crystal & space group & system & theory & remark & result \\
\hline
gaseous HfF(OH)2 & - & name: fluorodihydroxohafnium & binary-encounter-Bethe (BEB) theory on Hartree-Fock orbitals with an ωB97M-V threshold & not checked against measurements; Hartree-Fock's electronic state may differ from DFT's & peak total electron-impact ionization cross section 8.50 Å²; electron energy at the peak of the ionization cross section 92 eV \\
amorphous InGaZnO4 & - & O atom (of a hydroxyl; neighbours Ga at 1.96 Å (which has 5 O), Zn at 2.07 Å (5 O), In at 2.55 Å (5 O); H at 1.000 Å; 1.0 Å from the defect) at interstitial H (charge -1; as a hydroxyl; nearest metals Ga at 2.6 Å, Zn at 2.6 Å, Zn at 2.8 Å, In at 2.9 Å and In at 3.1 Å) & LAK ΔSCF on r2SCAN geometries & a learned potential made the glass; metals trap two of the electrons, and in HSE06 such forms are almost never as stable as charge +1; without the cell's charged background, about 0.2 eV higher per unit of positive charge & core-level O 1s binding-energy shift (relative to its element's mean in the defect-free film) 0.63 eV \\
amorphous InGaZnO_x (In/Ga/Zn molar ratio 1/2/1) & - & Ga atom (bonded to 6 O; 3.81 Å from the defect) at an O vacancy holding one H (charge -1; as H on metal; the missing O was bonded to 3 Ga; nearest metals Ga at 1.4 Å, Zn at 2.0 Å, Ga at 2.3 Å, Zn at 3.0 Å and Ga at 3.2 Å) & LAK on r2SCAN geometries & such values missed their lab check; a learned potential made the glass; metals trap two of the electrons, and in HSE06 such forms are almost never as stable as charge +1 & quadrupole coupling C_Q of ⁷¹Ga 18.5 MHz \\
zinc-blende Si$_{0.5}$Ge$_{0.5}$ & F$\bar{4}$3m, no. 216 & Nb$_\text{Si}$ defect, an ordered alloy, net spin 1 μB at charge 0 and 2 μB at charge -1 & DFT (r2SCAN) & such barriers missed their lab check, and real ones can be far lower & classical capture barrier from the configuration-coordinate curves (electron capture at charge 0) 2.03 eV; Marcus capture barrier (electron capture at charge 0) 2.14 eV; classical capture barrier from the configuration-coordinate curves (hole capture at charge -1) 0.47 eV; Marcus capture barrier (hole capture at charge -1) 0.41 eV \\